Calculated properties

isolated system of one neutral magnesium atom and one neutral vanadium atom, lowest state found, φ defined by V(r) = (Z_1Z_2e²/4πε_0r)φ(r)
functional: scalar-relativistic r²SCAN
remark: not checked against measurements
screening function (0.45 Å apart): 0.0930
screening function (0.5 Å apart): 0.0755
screening function (0.6 Å apart): 0.0523
screening function (0.7 Å apart): 0.0387

isolated system of one neutral chromium atom and one neutral gold atom, lowest state found, φ defined by V(r) = (Z_1Z_2e²/4πε_0r)φ(r)
functional: scalar-relativistic r²SCAN
remark: not checked against measurements
screening function (0.3 Å apart): 0.115
screening function (0.35 Å apart): 0.0893
screening function (0.4 Å apart): 0.0695
screening function (0.45 Å apart): 0.0549
screening function (0.5 Å apart): 0.0441
screening function (0.6 Å apart): 0.0290

an isolated pair of neutral Ni and In atoms, lowest electronic state found, the interaction energy over the bare nuclei's repulsion
functional: scalar-relativistic r²SCAN
remark: not checked against measurements
screening function (0.3 Å apart): 0.131
screening function (0.35 Å apart): 0.102
screening function (0.4 Å apart): 0.0815
screening function (0.45 Å apart): 0.0662
screening function (0.5 Å apart): 0.0530
screening function (0.6 Å apart): 0.0334

isolated system of two neutral rhodium atoms, lowest state found, φ defined by V(r) = (Z_1Z_2e²/4πε_0r)φ(r)
functional: scalar-relativistic r²SCAN
remark: not checked against measurements
screening function (0.8 Å apart): 0.0151
screening function (0.9 Å apart): 0.00991
screening function (1 Å apart): 0.00659
screening function (1.1 Å apart): 0.00439
screening function (1.2 Å apart): 0.00292
screening function (1.3 Å apart): 0.00192

isolated system of one neutral rubidium atom and one neutral mercury atom, lowest state found, φ defined by V(r) = (Z_1Z_2e²/4πε_0r)φ(r)
functional: scalar-relativistic r²SCAN
remark: not checked against measurements
screening function (0.8 Å apart): 0.0126
screening function (0.9 Å apart): 0.00873
screening function (1 Å apart): 0.00610
screening function (1.1 Å apart): 0.00433
screening function (1.2 Å apart): 0.00311
screening function (1.3 Å apart): 0.00227

isolated system of one neutral sodium atom and one neutral tungsten atom, lowest state found, φ defined by V(r) = (Z_1Z_2e²/4πε_0r)φ(r)
functional: scalar-relativistic r²SCAN
remark: not checked against measurements
screening function (0.6 Å apart): 0.0330
screening function (0.7 Å apart): 0.0220
screening function (0.8 Å apart): 0.0154

isolated system of one neutral chlorine atom and one neutral lead atom, lowest state found, φ defined by V(r) = (Z_1Z_2e²/4πε_0r)φ(r)
functional: scalar-relativistic r²SCAN
remark: not checked against measurements
screening function (0.3 Å apart): 0.122
screening function (0.35 Å apart): 0.0958
screening function (0.4 Å apart): 0.0762
screening function (0.45 Å apart): 0.0611
screening function (0.5 Å apart): 0.0496
screening function (0.6 Å apart): 0.0340

isolated system of two neutral potassium atoms, lowest state found, φ defined by V(r) = (Z_1Z_2e²/4πε_0r)φ(r)
functional: scalar-relativistic r²SCAN
remark: not checked against measurements
screening function (1.8 Å apart): 0.00259
screening function (2 Å apart): 0.00153
screening function (2.2 Å apart): 0.000920
screening function (2.4 Å apart): 0.000566
screening function (2.6 Å apart): 0.000340
screening function (2.8 Å apart): 0.000175

isolated system of one neutral potassium atom and one neutral bismuth atom, lowest state found, φ defined by V(r) = (Z_1Z_2e²/4πε_0r)φ(r)
functional: scalar-relativistic r²SCAN
remark: not checked against measurements; lacks spin-orbit coupling, which matters here
screening function (3 Å apart): -0.000120

an isolated pair of neutral K and Kr atoms, lowest electronic state found, the interaction energy over the bare nuclei's repulsion
functional: scalar-relativistic r²SCAN
remark: not checked against measurements
screening function (1.2 Å apart): 0.00838
screening function (1.3 Å apart): 0.00662
screening function (1.4 Å apart): 0.00526
screening function (1.5 Å apart): 0.00414
screening function (1.6 Å apart): 0.00325
screening function (1.8 Å apart): 0.00196

isolated system of one neutral phosphorus atom and one neutral tantalum atom, lowest state found, φ defined by V(r) = (Z_1Z_2e²/4πε_0r)φ(r)
functional: scalar-relativistic r²SCAN
remark: not checked against measurements; lacks spin-orbit coupling, which matters here
screening function (0.9 Å apart): 0.0109
screening function (1 Å apart): 0.00762
screening function (1.1 Å apart): 0.00529
screening function (1.2 Å apart): 0.00365
screening function (1.3 Å apart): 0.00247
screening function (1.4 Å apart): 0.00163

an isolated pair of neutral Ca and Mo atoms, lowest electronic state found, the interaction energy over the bare nuclei's repulsion
functional: scalar-relativistic r²SCAN
remark: not checked against measurements
screening function (1.2 Å apart): 0.00499
screening function (1.3 Å apart): 0.00351
screening function (1.4 Å apart): 0.00240
screening function (1.5 Å apart): 0.00161
screening function (1.6 Å apart): 0.00107
screening function (1.8 Å apart): 0.000489

isolated system of one neutral titanium atom and one neutral iron atom, lowest state found, φ defined by V(r) = (Z_1Z_2e²/4πε_0r)φ(r)
functional: scalar-relativistic r²SCAN
remark: not checked against measurements; r2SCAN's free Ti atom has a configuration that isn't the lowest in CCSD(T)
screening function (1.4 Å apart): -3.07e-05
screening function (1.5 Å apart): -0.000367

isolated system of one neutral fluorine atom and one neutral iodine atom, lowest state found, φ defined by V(r) = (Z_1Z_2e²/4πε_0r)φ(r)
functional: scalar-relativistic r²SCAN
remark: not checked against measurements
screening function (0.5 Å apart): 0.0681
screening function (0.6 Å apart): 0.0465
screening function (0.7 Å apart): 0.0330
screening function (0.8 Å apart): 0.0237
screening function (0.9 Å apart): 0.0164
screening function (1 Å apart): 0.0109

an isolated pair of neutral H and F atoms, lowest electronic state found, the interaction energy over the bare nuclei's repulsion
functional: scalar-relativistic r²SCAN
remark: not checked against measurements
screening function (0.25 Å apart): 0.290
screening function (0.3 Å apart): 0.220
screening function (0.35 Å apart): 0.163
screening function (0.4 Å apart): 0.116
screening function (0.45 Å apart): 0.0792
screening function (0.5 Å apart): 0.0496

isolated system of one neutral phosphorus atom and one neutral selenium atom, lowest state found, φ defined by V(r) = (Z_1Z_2e²/4πε_0r)φ(r)
functional: scalar-relativistic r²SCAN
remark: not checked against measurements
screening function (0.5 Å apart): 0.0702
screening function (0.6 Å apart): 0.0471
screening function (0.7 Å apart): 0.0319
screening function (0.8 Å apart): 0.0226
screening function (0.9 Å apart): 0.0165
screening function (1 Å apart): 0.0122

isolated system of one neutral scandium atom and one neutral silver atom, lowest state found, φ defined by V(r) = (Z_1Z_2e²/4πε_0r)φ(r)
functional: scalar-relativistic r²SCAN
remark: not checked against measurements
screening function (2 Å apart): 4.26e-05
screening function (2.2 Å apart): -0.000148
screening function (2.4 Å apart): -0.000257

an isolated pair of neutral Co and Xe atoms, lowest electronic state found, the interaction energy over the bare nuclei's repulsion
functional: scalar-relativistic r²SCAN
remark: not checked against measurements
screening function (0.7 Å apart): 0.0227
screening function (0.8 Å apart): 0.0160
screening function (0.9 Å apart): 0.0110

an isolated pair of neutral Mo and Ba atoms, lowest electronic state found, the interaction energy over the bare nuclei's repulsion
functional: scalar-relativistic r²SCAN
remark: not checked against measurements
screening function (0.35 Å apart): 0.0909
screening function (0.4 Å apart): 0.0716
screening function (0.45 Å apart): 0.0580
screening function (0.5 Å apart): 0.0478
screening function (0.6 Å apart): 0.0327
screening function (0.7 Å apart): 0.0221

isolated system of one neutral arsenic atom and one neutral tungsten atom, lowest state found, φ defined by V(r) = (Z_1Z_2e²/4πε_0r)φ(r)
functional: scalar-relativistic r²SCAN
remark: not checked against measurements; lacks spin-orbit coupling, which matters here
screening function (1 Å apart): 0.00530
screening function (1.1 Å apart): 0.00371
screening function (1.2 Å apart): 0.00259
screening function (1.3 Å apart): 0.00180
screening function (1.4 Å apart): 0.00121
screening function (1.5 Å apart): 0.000763

isolated system of one neutral sulfur atom and one neutral potassium atom, lowest state found, φ defined by V(r) = (Z_1Z_2e²/4πε_0r)φ(r)
functional: scalar-relativistic r²SCAN
remark: not checked against measurements
screening function (1.6 Å apart): 0.00251
screening function (1.8 Å apart): 0.000895
screening function (2 Å apart): -0.000189
screening function (2.2 Å apart): -0.000887

isolated system of one neutral gold atom and one neutral mercury atom, lowest state found, φ defined by V(r) = (Z_1Z_2e²/4πε_0r)φ(r)
functional: scalar-relativistic r²SCAN
remark: not checked against measurements
screening function (1.6 Å apart): 0.000504
screening function (1.8 Å apart): 0.000218
screening function (2 Å apart): 7.71e-05
screening function (2.2 Å apart): 1.22e-05
screening function (2.4 Å apart): -1.43e-05
screening function (2.6 Å apart): -2.23e-05

isolated system of one neutral manganese atom and one neutral selenium atom, lowest state found, φ defined by V(r) = (Z_1Z_2e²/4πε_0r)φ(r)
functional: scalar-relativistic r²SCAN
remark: not checked against measurements
screening function (0.25 Å apart): 0.182
screening function (0.3 Å apart): 0.143
screening function (0.35 Å apart): 0.115
screening function (0.4 Å apart): 0.0887
screening function (0.45 Å apart): 0.0695
screening function (0.5 Å apart): 0.0556

isolated system of one neutral nickel atom and one neutral barium atom, lowest state found, φ defined by V(r) = (Z_1Z_2e²/4πε_0r)φ(r)
functional: scalar-relativistic r²SCAN
remark: not checked against measurements
screening function (0.3 Å apart): 0.125
screening function (0.35 Å apart): 0.0977
screening function (0.4 Å apart): 0.0783
screening function (0.45 Å apart): 0.0621
screening function (0.5 Å apart): 0.0492
screening function (0.6 Å apart): 0.0322

isolated system of one neutral niobium atom and one neutral lanthanum atom, lowest state found, φ defined by V(r) = (Z_1Z_2e²/4πε_0r)φ(r)
functional: scalar-relativistic r²SCAN
remark: not checked against measurements; r2SCAN's free La atom has a configuration that isn't the lowest in CCSD(T)
screening function (1.1 Å apart): 0.00548
screening function (1.2 Å apart): 0.00390
screening function (1.3 Å apart): 0.00272
screening function (1.4 Å apart): 0.00183
screening function (1.5 Å apart): 0.00119
screening function (1.6 Å apart): 0.000723

isolated system of one neutral sodium atom and one neutral zinc atom, lowest state found, φ defined by V(r) = (Z_1Z_2e²/4πε_0r)φ(r)
functional: scalar-relativistic r²SCAN
remark: not checked against measurements
screening function (0.15 Å apart): 0.348
screening function (0.2 Å apart): 0.266
screening function (0.25 Å apart): 0.213
screening function (0.3 Å apart): 0.168
screening function (0.35 Å apart): 0.132
screening function (0.4 Å apart): 0.105

isolated system of one neutral potassium atom and one neutral lanthanum atom, lowest state found, φ defined by V(r) = (Z_1Z_2e²/4πε_0r)φ(r)
functional: scalar-relativistic r²SCAN
remark: not checked against measurements
screening function (0.6 Å apart): 0.0392
screening function (0.7 Å apart): 0.0274
screening function (0.8 Å apart): 0.0201
screening function (0.9 Å apart): 0.0152

isolated system of one neutral arsenic atom and one neutral xenon atom, lowest state found, φ defined by V(r) = (Z_1Z_2e²/4πε_0r)φ(r)
functional: scalar-relativistic r²SCAN
remark: not checked against measurements
screening function (0.3 Å apart): 0.122
screening function (0.35 Å apart): 0.0971
screening function (0.4 Å apart): 0.0775
screening function (0.45 Å apart): 0.0614
screening function (0.5 Å apart): 0.0496
screening function (0.6 Å apart): 0.0339

isolated system of one neutral aluminum atom and one neutral silicon atom, lowest state found, φ defined by V(r) = (Z_1Z_2e²/4πε_0r)φ(r)
functional: scalar-relativistic r²SCAN
remark: not checked against measurements
screening function (0.125 Å apart): 0.447
screening function (0.15 Å apart): 0.396
screening function (0.2 Å apart): 0.310
screening function (0.25 Å apart): 0.244
screening function (0.3 Å apart): 0.195
screening function (0.35 Å apart): 0.160

isolated system of one neutral strontium atom and one neutral tin atom, lowest state found, φ defined by V(r) = (Z_1Z_2e²/4πε_0r)φ(r)
functional: scalar-relativistic r²SCAN
remark: not checked against measurements
screening function (1.3 Å apart): 0.00345
screening function (1.4 Å apart): 0.00257
screening function (1.5 Å apart): 0.00191
screening function (1.6 Å apart): 0.00141
screening function (1.8 Å apart): 0.000759
screening function (2 Å apart): 0.000399

an isolated pair of neutral S and Kr atoms, lowest electronic state found, the interaction energy over the bare nuclei's repulsion
functional: scalar-relativistic r²SCAN
remark: not checked against measurements
screening function (0.2 Å apart): 0.258
screening function (0.25 Å apart): 0.198
screening function (0.3 Å apart): 0.155
screening function (0.35 Å apart): 0.124
screening function (0.4 Å apart): 0.102
screening function (0.45 Å apart): 0.0849

isolated system of one neutral sulfur atom and one neutral argon atom, lowest state found, φ defined by V(r) = (Z_1Z_2e²/4πε_0r)φ(r)
functional: scalar-relativistic r²SCAN
remark: not checked against measurements
screening function (0.15 Å apart): 0.370
screening function (0.2 Å apart): 0.283
screening function (0.25 Å apart): 0.224
screening function (0.3 Å apart): 0.185
screening function (0.35 Å apart): 0.153
screening function (0.4 Å apart): 0.124